Simulation summary

Compound & Space group & System & Theory & Remark & Distance from the Mg atom to its nearest neighbour, Si (charge 0) [Å] \\
\hline
β-molybdenum disilicide & P6$_{2}$22 & Mg$_{i}$ defect & HSE06 & the guest may have taken a host atom's site; this charge state isn't settled & 2.31 \\